DFT results

1. Y3ScB8 (space group P6/mmm): vdW-DF-C09 (remark: doubtful: it includes the strain energy of another functional's geometry) alloy formation enthalpy from the P6/mmm parent compounds ScB₂ and YB₂ 20.45 meV/atom
2. yttrium scandium boride YScB₄ (space group #47): DFT (LDA) (remark: doubtful: it includes the strain energy of another functional's geometry) alloy formation enthalpy from the P6/mmm parent compounds ScB₂ and YB₂ 30.03 meV/atom